Computed values

According to r2SCAN, Mg2NiNb2O8 (No. 15) has a lowest zone-center optical mode frequency found in either magnetic configuration of 108 cm-1 and a Γ-point spin-phonon shift of 0 cm-1.